Simulation summary

Formula; Symmetry; Theory; Result
HoTaOsIr; F-43m; DFT (PBE); volume per atom 17.7 Å³/atom
Cl3F4InSc2; No. 71; r²SCAN+rVV10; total magnetic moment per atom 0.00 μB per atom